DFT results

DFT (LDA) predicts that Co4Nb3TaSi4 in P-43m has a K_0 of 222 GPa.
DFT-r2SCAN gives NbCdGa2 in P4/mmm a cell volume per atom of 17.0 A^3/atom.